Calculated properties

Crystal  Symmetry  System  Theory  Band-gap energy of the bands employed, from HSE06 with spin-orbit coupling (SOC) [eV]
Ag2ZnGeS4  P-42m  temperature: 900, bands: hse06, carriers: holes, doping: 19  r2SCAN's bands fitted to HSE06's (with spin-orbit coupling)  1.58